crystal & space group & functional & heat of formation [eV/atom] \\
\hline
ordered ScZr0.75Ti0.25In & C2/m & DFT (PBEsol) & -0.3 \\